compound & system & method & remark & average ICOHP of the Cl-Zr bonds for added Cl coordinated to 1 Zr [eV] & avg. Cl-Zr bond order from ICOBI, added Cl on 1 Zr \\
\hline
hydroxylated monoclinic ZrO$_2$(-111) with 4.5 μ-OH per nm², after adsorbing 1.5 HCl/nm² & 1.33 nm² cell & r2SCAN+rVV10 & a rebuilt layer, which a real surface needn't reach; from a provisional projection & -3.22 & 0.52 \\